Simulation summary

Calculations on HfNbSi<sub>4</sub>W<sub>2</sub> in Pm with LDA yield a DOS within ~0.2 eV of E<sub>F</sub> of 0.429 states/eV per atom. Calculations on ordered In<sub>0.75</sub>Al<sub>0.25</sub>P<sub>0.5</sub>As<sub>0.5</sub> in Cmm2 with PBEsol yield a theoretical smallest direct gap of 0.628 eV. With SCAN+rVV10, we obtain for GdScO2 in R-3m (at 4 GPa) a mean atomic volume of 16.6 Å3/atom. Calculations on tetragonal zircon BiVO4 in I41/amd with PBE0 yield a theoretical band gap E<sub>g</sub> of 4.59 eV. Calculations on L10 NiFe in P4/mmm (+3% uniaxial strain along [100]) with MACE-MPA-0 (machine-learned potential) (remark: without LO-TO splitting) yield a top zone-centre optical mode of 244 cm-1. Calculations on Al<sub>2</sub>CaLa in Fm-3m with HSE06 yield a mean atomic volume of 26.5 Å3/atom. Calculations on BrCl<sub>2</sub>Cu<sub>2</sub>HgI in P1 (-0.8% biaxial strain in the (001) plane) with HSE06 yield a distance from Cl to its farthest first-shell neighbor of 2.350 Å and an out-of-plane strain ε<sub>⊥</sub> for the (001) orientation of 1.050 %. With MACE-MPA-0 (machine-learned potential), we obtain for Al<sub>3</sub>Cd<sub>3</sub>O<sub>2</sub>SSb<sub>3</sub> in Cm an incompressibility of 47 GPa. Calculations on ordered LuGaPSb<sub>0.5</sub>As<sub>0.5</sub> in P2 with r2SCAN yield a mean atomic volume of 23.3 Å3/atom. With LDA, we obtain for Bi<sub>2</sub>GeSe<sub>4</sub> in R-3m (remark: without LO-TO splitting) a top zone-centre optical mode of 187 cm-1. With MACE-MPA-0 (machine-learned potential), we obtain for AgGaNiSr in R3m (on the lattice of SrNiCuGa) a lowest zone-centre optic mode frequency (negative when imaginary) of 83.04 cm-1. With revTPSS, we obtain for ordered Cd<sub>0.25</sub>Zn<sub>0.75</sub>Se<sub>0.75</sub>Te<sub>0.25</sub> in R3m a mean atomic volume of 25.2 Å3/atom. Calculations on hexagonal Gd2O3 in P-3m1 with mBEEF yield a highest spin moment of any atom of 6.825 μ_B. With r2SCAN, we obtain for Co<sub>4</sub>Cu<sub>5</sub> in I4/mmm (remark: doubtful: the cell isn't fully relaxed) a lowest zone-centre optic mode frequency (negative when imaginary) of -220.7 cm-1. With LDA, we obtain for InPd in R-3m a mean atomic volume of 16.5 Å3/atom. With SevenNet-l3i5 (machine-learned potential), we obtain for Ba<sub>4</sub>BrSbTe<sub>2</sub> in I4/mmm (remark: without LO-TO splitting) a top zone-centre optical mode of 102 cm-1. With PET-OMat-S (machine-learned potential), we obtain for cesium calcium iodide in Cmcm (on the lattice of CsPbI3) a lowest zone-centre optic mode frequency (negative when imaginary) of 25.76 cm-1. With PBEsol, we obtain for AlAuSSe in P-1 an incompressibility of 74 GPa. Calculations on Br<sub>2</sub>Cl<sub>4</sub>Cs<sub>2</sub>Pb in I4/mmm (on the lattice of Cs2GeCl4Br2) with RS-DDH yield a theoretical smallest direct gap of 3.167 eV. With r²SCAN+D3(BJ), we obtain for AlClS in P3m1 (+1.5% uniaxial strain along [1-100], other dimensions held) an E<sub>strained</sub> − E<sub>unstrained</sub> of 1.517 meV/atom and a uniaxial stress (+ tensile, − compressive) of 1.385 GPa. With LDA, we obtain for TaW2MoP4 in P3m1 an E<sub>form</sub> of -0.70 eV atom⁻¹. With MACE-MPA-0 (machine-learned potential), we obtain for ordered Ta<sub>2.5</sub>Nb<sub>1.5</sub>Pt in Amm2 a VRH shear modulus G of 55.53 GPa, a Young's modulus (Voigt–Reuss–Hill average) of 152.4 GPa, a maximum phonon frequency at Γ (simulation cell) of 186.7 cm-1, an energy of mixing ΔE<sub>mix</sub> (reference states: Nb<sub>4</sub>Pt and Ta<sub>4</sub>Pt, both in space group Fmmm) of -0.771 meV/atom, a Poisson's ratio ν<sub>H</sub> in the Hill approximation of 0.372 and a polycrystalline longitudinal sound velocity of 4.295 km s⁻¹. Calculations on CuHfTa in I4mm with PET-MAD-S 1.6 (machine-learned potential) yield an E<sub>form</sub> of 0.01 eV atom⁻¹. With r²SCAN+D3(BJ)+SOC, we obtain for Li2InBiTe4 in P2/m (remark: doubtful: the gap is so narrow that the bands may be crossed or inverted) a theoretical smallest direct gap of 0.249 eV.